[PBEsol] NiAu4Ag (P4/mmm), +4.5% shear strain between [100] and [001]: density of electronic states g(E) within roughly 0.2 eV on either side of the Fermi level = 0.467 states/eV per atom, E_strained − E_unstrained = 5.527 meV/atom, shear stress component = 2.521 GPa
[MS-PBEl] Ga4SSe3Te2 (R3m): density of electronic states g(E) within roughly 0.2 eV on either side of the Fermi level = 0.259 states/eV per atom
[AM05] TaWMo2C4 (P3m1): density of electronic states g(E) within roughly 0.2 eV on either side of the Fermi level = 0.345 states/eV per atom
[LDA] ZrPdIn (Cmcm): density of electronic states g(E) within roughly 0.2 eV on either side of the Fermi level = 0.646 states/eV per atom
[PBEsol] Nb2C (P-3m1), +1.6% biaxial strain in the (10-10) plane: density of electronic states g(E) within roughly 0.2 eV on either side of the Fermi level = 0.427 states/eV per atom, Fermi velocity averaged over the Fermi surface = 4.076 10⁵ m/s, E_strained − E_unstrained = 5.842 meV/atom, mean biaxial stress (tension positive) = 5.055 GPa
[HSE06] MgPt5P (P4/mmm): density of electronic states g(E) within roughly 0.2 eV on either side of the Fermi level = 0.297 states/eV per atom
[OFR2] TaWN2 (Pmc21): density of electronic states g(E) within roughly 0.2 eV on either side of the Fermi level = 0.581 states/eV per atom
[vdW-DF-cx] ZrIrCuZn (I-4m2): density of electronic states g(E) within roughly 0.2 eV on either side of the Fermi level = 0.571 states/eV per atom, Fermi velocity averaged over the Fermi surface = 3.167 10⁵ m/s
[MS2] PtSi4C4Sn (P3m1), +1.5% biaxial strain in the (11-20) plane: density of electronic states g(E) within roughly 0.2 eV on either side of the Fermi level = 0.153 states/eV per atom
[LDA] In2Ga3AsBi4 (Imm2), on the lattice of In2Ga3AsSb4: density of electronic states g(E) within roughly 0.2 eV on either side of the Fermi level = 0.090 states/eV per atom
[HSE06] Ni3SnN (Pm-3m), +3% biaxial strain in the (111) plane: density of electronic states g(E) within roughly 0.2 eV on either side of the Fermi level = 0.388 states/eV per atom, E_strained − E_unstrained = 10.77 meV/atom, mean biaxial stress (tension positive) = 5.106 GPa
[LDA] Heusler FeCo2Ge (Fm-3m): density of electronic states g(E) within roughly 0.2 eV on either side of the Fermi level = 1.496 states/eV per atom, Fermi velocity averaged over the Fermi surface = 1.806 10⁵ m/s, spin polarization ratio near the Fermi energy = -71.23 %, largest on-site spin moment = 2.526 Bohr magnetons